Calculated properties

| compound | space group | theory | result |
|---|---|---|---|
| TaFe<sub>5</sub>Al<sub>4</sub> | No. 123 | r²SCAN | Ta 5d electron count per atom (filled states) 4.0; tantalum 5d band centre (filled states only, Fermi level at zero) -2.98 eV; Fe 3d electron count per atom (filled states) 6.9; iron 3d band centre (filled states only, Fermi level at zero) -2.29 eV; Al 3p electron count per atom (filled states) 2.4; aluminum 3p band centre (filled states only, Fermi level at zero) -4.08 eV |
| thortveitite-type copper(II) pyroarsenate | - | r2SCAN+U | O 2p electron count per atom (filled states) 5.0; O 2p-band center vs. VBM (occupied states) -3.19 eV |
| C<sub>6</sub>H<sub>20</sub>I<sub>4</sub>N<sub>2</sub>O<sub>2</sub>Pb | No. 14 | r2SCAN+rVV10 | Pb 6p electron count per atom (filled states) 1.6; Pb 6p-band center vs. VBM (occupied states) -3.26 eV; C 2p electron count per atom (filled states) 2.9; C 2p-band center vs. VBM (occupied states) -5.58 eV; O 2p electron count per atom (filled states) 4.7; O 2p-band center vs. VBM (occupied states) -4.47 eV |
| Sc<sub>6</sub>PtAs<sub>2</sub>Se<sub>3</sub> | No. 12 | r²SCAN | Sc 3d electron count per atom (filled states) 1.8; scandium 3d band centre (filled states only, Fermi level at zero) -2.97 eV; Pt 5d electron count per atom (filled states) 9.0; platinum 5d band centre (filled states only, Fermi level at zero) -3.79 eV; As 4s electron count per atom (filled states) 1.6; arsenic 4s band centre (filled states only, Fermi level at zero) -11.46 eV |
| Hf6FeBi2 | P-62m | r²SCAN | Hf 5d electron count per atom (filled states) 3.1; hafnium 5d band centre (filled states only, Fermi level at zero) -1.93 eV; Fe 3d electron count per atom (filled states) 6.8; iron 3d band centre (filled states only, Fermi level at zero) -2.27 eV; Bi 6s electron count per atom (filled states) 1.5; bismuth 6s band centre (filled states only, Fermi level at zero) -12.12 eV |
| A15 Mo3Si | Pm-3n | r²SCAN | Mo 4d electron count per atom (filled states) 5.3; molybdenum 4d band centre (filled states only, Fermi level at zero) -3.17 eV; Si 3p electron count per atom (filled states) 2.8; silicon 3p band centre (filled states only, Fermi level at zero) -4.45 eV |
| MnCr<sub>3</sub>(PO<sub>4</sub>)<sub>6</sub> | No. 1 | r2SCAN+U | Mn 3d electron count per atom (filled states) 4.7; Mn 3d-band center vs. VBM (occupied states) -4.46 eV; Cr 3d electron count per atom (filled states) 3.9; Cr 3d-band center vs. VBM (occupied states) -3.73 eV; P 3p electron count per atom (filled states) 1.0; P 3p-band center vs. VBM (occupied states) -5.44 eV |
| Hg<sub>3</sub>MoTe<sub>2</sub>F<sub>6</sub> | No. 12 | r2SCAN+U+rVV10 | Te 5p electron count per atom (filled states) 4.4; Te 5p-band center vs. VBM (occupied states) -2.59 eV; F 2p electron count per atom (filled states) 5.6; F 2p-band center vs. VBM (occupied states) -4.25 eV |
| Ho<sub>5</sub>Pd<sub>2</sub>In<sub>4</sub> | No. 55 | r²SCAN | Ho 5d electron count per atom (filled states) 2.1; holmium 5d band centre (filled states only, Fermi level at zero) -2.26 eV; Pd 4d electron count per atom (filled states) 9.2; palladium 4d band centre (filled states only, Fermi level at zero) -3.73 eV; In 5s electron count per atom (filled states) 1.1; indium 5s band centre (filled states only, Fermi level at zero) -5.84 eV |
| IrAt3 | C2/m | r2SCAN+rVV10 | Ir 5d electron count per atom (filled states) 8.0; Ir 5d-band center vs. VBM (occupied states) -2.43 eV; At 6p electron count per atom (filled states) 5.0; At 6p-band center vs. VBM (occupied states) -2.82 eV |
| K<sub>2</sub>YbMoO<sub>4</sub>(PO<sub>4</sub>) | No. 73 | r²SCAN | K 3p electron count per atom (filled states) 6.0; K 3p-band center vs. VBM (occupied states) -11.32 eV; Yb 5d electron count per atom (filled states) 1.1; Yb 5d-band center vs. VBM (occupied states) -3.42 eV; Yb 4f electron count per atom (filled states) 13; Yb 4f-band center vs. VBM (occupied states) -1.25 eV |
| AgAu8Ga6 | R-3 | r²SCAN | Ag 4d electron count per atom (filled states) 9.8; silver 4d band centre (filled states only, Fermi level at zero) -4.86 eV; Au 5d electron count per atom (filled states) 9.6; gold 5d band centre (filled states only, Fermi level at zero) -5.05 eV; Ga 4s electron count per atom (filled states) 1.4; gallium 4s band centre (filled states only, Fermi level at zero) -6.47 eV |
| Rb<sub>2</sub>CdAsH | No. 11 | r2SCAN+rVV10 | Rb 4p electron count per atom (filled states) 6.0; Rb 4p-band center vs. VBM (occupied states) -11.67 eV; Cd 4d electron count per atom (filled states) 10; Cd 4d-band center vs. VBM (occupied states) -8.39 eV; As 4s electron count per atom (filled states) 1.8; As 4s-band center vs. VBM (occupied states) -9.21 eV |
| MoMnP | Pnma | r²SCAN | Mo 4d electron count per atom (filled states) 5.5; molybdenum 4d band centre (filled states only, Fermi level at zero) -3.11 eV; Mn 3d electron count per atom (filled states) 5.8; manganese 3d band centre (filled states only, Fermi level at zero) -2.58 eV; P 3p electron count per atom (filled states) 3.6; phosphorus 3p band centre (filled states only, Fermi level at zero) -5.66 eV |
| NiCu4Au | C2/m | r²SCAN | Ni 3d electron count per atom (filled states) 9.0; nickel 3d band centre (filled states only, Fermi level at zero) -1.23 eV; Cu 3d electron count per atom (filled states) 9.8; copper 3d band centre (filled states only, Fermi level at zero) -2.76 eV; Au 5d electron count per atom (filled states) 9.7; gold 5d band centre (filled states only, Fermi level at zero) -5.17 eV |
| CuCoPtS<sub>4</sub> | No. 74 | r²SCAN | S 3p electron count per atom (filled states) 4.6; S 3p-band center vs. VBM (occupied states) -4.14 eV |
| Hf<sub>4</sub>CoAuP<sub>2</sub> | No. 6 | r²SCAN | Hf 5d electron count per atom (filled states) 3.1; hafnium 5d band centre (filled states only, Fermi level at zero) -2.59 eV; Co 3d electron count per atom (filled states) 7.9; cobalt 3d band centre (filled states only, Fermi level at zero) -2.00 eV; Au 5d electron count per atom (filled states) 9.4; gold 5d band centre (filled states only, Fermi level at zero) -6.03 eV |
| BaAu<sub>6</sub>Sb<sub>2</sub> | No. 123 | r²SCAN | Ba 5p electron count per atom (filled states) 6.0; barium 5p band centre (filled states only, Fermi level at zero) -14.37 eV; Au 5d electron count per atom (filled states) 9.8; gold 5d band centre (filled states only, Fermi level at zero) -4.50 eV; Sb 5s electron count per atom (filled states) 1.8; antimony 5s band centre (filled states only, Fermi level at zero) -9.82 eV |
| La<sub>2</sub>Pd<sub>4</sub>InGa | No. 164 | r²SCAN | Ga 4p electron count per atom (filled states) 2.1; gallium 4p band centre (filled states only, Fermi level at zero) -2.65 eV |
| NiMoO4·H2O | C2/c | r2SCAN+U | H 1s electron count per atom (filled states) 0.3; H 1s-band center vs. VBM (occupied states) -7.64 eV |
| Ba<sub>2</sub>Ga<sub>5</sub>Ge<sub>3</sub> | No. 115 | r²SCAN | Ge 4s electron count per atom (filled states) 1.4; germanium 4s band centre (filled states only, Fermi level at zero) -8.66 eV; Ge 4p electron count per atom (filled states) 2.9; germanium 4p band centre (filled states only, Fermi level at zero) -3.63 eV |
| Rb<sub>2</sub>NaInO<sub>3</sub> | No. 67 | r²SCAN | O 2p electron count per atom (filled states) 5.2; O 2p-band center vs. VBM (occupied states) -0.87 eV |
| NaOsAsO<sub>6</sub> | No. 5 | r²SCAN | Os 5d electron count per atom (filled states) 5.0; Os 5d-band center vs. VBM (occupied states) -5.09 eV; As 4s electron count per atom (filled states) 0.7; As 4s-band center vs. VBM (occupied states) -9.81 eV; As 4p electron count per atom (filled states) 1.1; As 4p-band center vs. VBM (occupied states) -6.35 eV |
| La<sub>12</sub>In<sub>3</sub>Bi | No. 123 | r²SCAN | In 5p electron count per atom (filled states) 2.2; indium 5p band centre (filled states only, Fermi level at zero) -1.17 eV; Bi 6s electron count per atom (filled states) 1.6; bismuth 6s band centre (filled states only, Fermi level at zero) -11.06 eV; Bi 6p electron count per atom (filled states) 3.5; bismuth 6p band centre (filled states only, Fermi level at zero) -2.79 eV |